r²SCAN on r²SCAN+rVV10 geometries predicts that an unsupported (-111) nanosheet comprising 6 cationic layers of m-HfO2 (P21/c) (with 2 H2O taken up on each face, doped with 2 N for O and 1 O vacancy per 44 Å² cell, dopants in the middle layers) (remark: not checked against measurements) has a N solution energy E_sol (NH3 as source, H2O as by-product) of 3.308 eV per N.

r²SCAN+rVV10 gives an isolated slab with 6 metal-atom layers built from bulk P42/nmc ZrO2 in the (101) orientation (indexed on a 3.6 × 3.6 × 5.2 Å cell, bare, doped with 1 N for O and 1 F for O per 45 Å² cell, dopants in the outermost cation layer) (remark: not checked against measurements) a N dopant solution energy vs. HF and NH3 taken in and H2O expelled of 0.987 eV per N and a doping-induced shift of the dopant-side vacuum level relative to the far-side vacuum level of -0.25 eV.

LDA on r²SCAN+rVV10 geometries gives a free-standing (110) film of 6 cation layers cut from rutile (P42/mnm) TiO2 (2×1 cell, bare, doped with 1 N for O and 1 F for O per 38 Å² cell, dopants in the outermost cation layer) (remark: not checked against measurements) a N dopant solution energy vs. HF and NH3 taken in and H2O expelled of 1.007 eV per N and a doping-induced shift of the dopant-side vacuum level relative to the far-side vacuum level of -0.25 eV.

PBEsol on r²SCAN+rVV10 geometries gives an isolated slab of 6 cation layers cleaved from bulk rutile GeO2 (P42/mnm) along the (110) plane (2×1 cell, bare, doped with 2 N for O and 1 O vacancy per 36 Å² cell, dopants in the middle layers) (remark: not checked against measurements) a N solution energy E_sol (NH3 as source, H2O as by-product) of 2.237 eV per N and a magnitude of the dopant-induced change in the vacuum potential step across the slab of 0.02 eV.